Calculated properties

formula & symmetry & system & method & remark & result \\
\hline
La₂Ni₂Zn & Immm, orthorhombic & crystal structure from r²SCAN, cell edges a, b, c in order of increasing length & LAK + Boltzmann transport with a constant mean free path & the same calculation in r2SCAN missed its lab check; a component's sign depends on the scattering that is assumed & low-field ordinary Hall constant at 295 K for a field applied along the a direction (positive if hole-like) -2.95 ×10⁻¹⁰ m³/C; ordinary Hall coefficient for B ∥ b and ω_cτ ≪ 1 at 295 K (R_H < 0 for electrons) 2.54 ×10⁻¹⁰ m³/C; normal Hall coefficient at 295 K in a weak magnetic field parallel to c (negative for n-type conduction) 2.82 ×10⁻¹⁰ m³/C; ordinary ⟨R_H⟩ (295 K, B → 0, orientation average) 0.805 ×10⁻¹⁰ m³/C \\
Na₂In & C222₁, orthorhombic & at the r2SCAN equilibrium geometry, lattice constants ordered a < c < b & HSE06 + Boltzmann transport with a constant mean free path & the same calculation in r2SCAN missed its lab check; its Fermi surface is small, so slight doping could change this greatly & low-field ordinary Hall constant at 295 K for a field applied along the a direction (positive if hole-like) -95.8 ×10⁻¹⁰ m³/C; ordinary Hall coefficient for B ∥ b and ω_cτ ≪ 1 at 295 K (R_H < 0 for electrons) -233 ×10⁻¹⁰ m³/C; normal Hall coefficient at 295 K in a weak magnetic field parallel to c (negative for n-type conduction) -369 ×10⁻¹⁰ m³/C; ordinary ⟨R_H⟩ (295 K, B → 0, orientation average) -233 ×10⁻¹⁰ m³/C \\
nickelphosphide (Ni₃P) & - & r2SCAN-optimized geometry & LAK + Boltzmann transport with a constant mean free path & the same calculation in r2SCAN missed its lab check; so anisotropic that a polycrystal's value can lie far from the mean & low-field ordinary Hall constant at 295 K for a field applied along the a direction (positive if hole-like) -0.672 ×10⁻¹⁰ m³/C; normal Hall coefficient at 295 K in a weak magnetic field parallel to c (negative for n-type conduction) 4.60 ×10⁻¹⁰ m³/C; ordinary ⟨R_H⟩ (295 K, B → 0, orientation average) 1.09 ×10⁻¹⁰ m³/C \\
Hf₆CoBi₂ & P-62m, hexagonal & r2SCAN-optimized geometry & HSE06 + Boltzmann transport with a constant mean free path & the same calculation in r2SCAN missed its lab check; so anisotropic that a polycrystal's value can lie far from the mean & low-field ordinary Hall constant at 295 K for a field applied along the a direction (positive if hole-like) -2.36 ×10⁻¹⁰ m³/C; normal Hall coefficient at 295 K in a weak magnetic field parallel to c (negative for n-type conduction) 50.7 ×10⁻¹⁰ m³/C; ordinary ⟨R_H⟩ (295 K, B → 0, orientation average) 15.3 ×10⁻¹⁰ m³/C \\
Tl-1212 TlSr₂CaCu₂O₇ & - & r2SCAN-optimized geometry & r²SCAN + Boltzmann transport with a constant mean free path & this method missed its lab check; a component's sign depends on the scattering that is assumed; so anisotropic that a polycrystal's value can lie far from the mean & low-field ordinary Hall constant at 295 K for a field applied along the a direction (positive if hole-like) -12.0 ×10⁻¹⁰ m³/C; normal Hall coefficient at 295 K in a weak magnetic field parallel to c (negative for n-type conduction) -0.672 ×10⁻¹⁰ m³/C; ordinary ⟨R_H⟩ (295 K, B → 0, orientation average) -8.24 ×10⁻¹⁰ m³/C \\
ThSi2-type BaGe₂ & - & r2SCAN-optimized geometry & LAK + Boltzmann transport with a constant mean free path & the same calculation in r2SCAN missed its lab check & low-field ordinary Hall constant at 295 K for a field applied along the a direction (positive if hole-like) 2.55 ×10⁻¹⁰ m³/C; normal Hall coefficient at 295 K in a weak magnetic field parallel to c (negative for n-type conduction) 6.23 ×10⁻¹⁰ m³/C; ordinary ⟨R_H⟩ (295 K, B → 0, orientation average) 3.78 ×10⁻¹⁰ m³/C \\
Y₃Pd₄ & R-3, rhombohedral & r2SCAN-optimized geometry & r²SCAN + Boltzmann transport with a constant mean free path & this method missed its lab check; the mean Hall coefficient's sign depends on the scattering that is assumed; the bands' parts of the mean Hall coefficient nearly cancel, so unequal scattering could change even its sign & low-field ordinary Hall constant at 295 K for a field applied along the a direction (positive if hole-like) 0.065 ×10⁻¹⁰ m³/C; normal Hall coefficient at 295 K in a weak magnetic field parallel to c (negative for n-type conduction) 2.10 ×10⁻¹⁰ m³/C; ordinary ⟨R_H⟩ (295 K, B → 0, orientation average) 0.743 ×10⁻¹⁰ m³/C \\
La₄Al₅Br₂ & Cmmm, orthorhombic & r²SCAN geometry, c < a < b setting & r²SCAN with spin–orbit coupling + Boltzmann transport with a constant mean free path & the same calculation in r2SCAN missed its lab check; so anisotropic that a polycrystal's value can lie far from the mean & low-field ordinary Hall constant at 295 K for a field applied along the a direction (positive if hole-like) -8.36 ×10⁻¹⁰ m³/C; ordinary Hall coefficient for B ∥ b and ω_cτ ≪ 1 at 295 K (R_H < 0 for electrons) -7.43 ×10⁻¹⁰ m³/C; normal Hall coefficient at 295 K in a weak magnetic field parallel to c (negative for n-type conduction) -7.44 ×10⁻¹⁰ m³/C; ordinary ⟨R_H⟩ (295 K, B → 0, orientation average) -7.74 ×10⁻¹⁰ m³/C \\
SrNi2P4 & Fddd & r2SCAN structure, axes a < b < c & PBEsol + Boltzmann transport with a constant relaxation time & the same calculation in r2SCAN missed its lab check on Hall coefficients for a constant mean free path & low-field ordinary Hall constant at 295 K for a field applied along the a direction (positive if hole-like) 1.22 ×10⁻¹⁰ m³/C; ordinary Hall coefficient for B ∥ b and ω_cτ ≪ 1 at 295 K (R_H < 0 for electrons) -4.19 ×10⁻¹⁰ m³/C; normal Hall coefficient at 295 K in a weak magnetic field parallel to c (negative for n-type conduction) 3.79 ×10⁻¹⁰ m³/C; ordinary ⟨R_H⟩ (295 K, B → 0, orientation average) 0.271 ×10⁻¹⁰ m³/C \\
La₃Ni₄Si₄ & Immm, orthorhombic & crystal structure from r²SCAN, cell edges a, b, c in order of increasing length & LAK + Boltzmann transport with a constant relaxation time & the same calculation in r2SCAN missed its lab check on Hall coefficients for a constant mean free path; a component's sign depends on the scattering that is assumed & low-field ordinary Hall constant at 295 K for a field applied along the a direction (positive if hole-like) 2.12 ×10⁻¹⁰ m³/C; ordinary Hall coefficient for B ∥ b and ω_cτ ≪ 1 at 295 K (R_H < 0 for electrons) 4.58 ×10⁻¹⁰ m³/C; normal Hall coefficient at 295 K in a weak magnetic field parallel to c (negative for n-type conduction) -1.21 ×10⁻¹⁰ m³/C; ordinary ⟨R_H⟩ (295 K, B → 0, orientation average) 1.83 ×10⁻¹⁰ m³/C \\
YNiGa₄ & Cmcm, orthorhombic & at the r2SCAN equilibrium geometry, lattice constants ordered a < c < b & HSE06 + Boltzmann transport with a constant mean free path & the same calculation in r2SCAN missed its lab check & low-field ordinary Hall constant at 295 K for a field applied along the a direction (positive if hole-like) 1.37 ×10⁻¹⁰ m³/C; ordinary Hall coefficient for B ∥ b and ω_cτ ≪ 1 at 295 K (R_H < 0 for electrons) 2.82 ×10⁻¹⁰ m³/C; normal Hall coefficient at 295 K in a weak magnetic field parallel to c (negative for n-type conduction) 3.46 ×10⁻¹⁰ m³/C; ordinary ⟨R_H⟩ (295 K, B → 0, orientation average) 2.55 ×10⁻¹⁰ m³/C \\
Y2Pd2In & P4/mbm & r2SCAN structure & r²SCAN with spin–orbit coupling + Boltzmann transport with a constant mean free path & the same calculation in r2SCAN missed its lab check; a component's sign depends on the scattering that is assumed & low-field ordinary Hall constant at 295 K for a field applied along the a direction (positive if hole-like) 2.18 ×10⁻¹⁰ m³/C; normal Hall coefficient at 295 K in a weak magnetic field parallel to c (negative for n-type conduction) -6.50 ×10⁻¹⁰ m³/C; ordinary ⟨R_H⟩ (295 K, B → 0, orientation average) -0.713 ×10⁻¹⁰ m³/C \\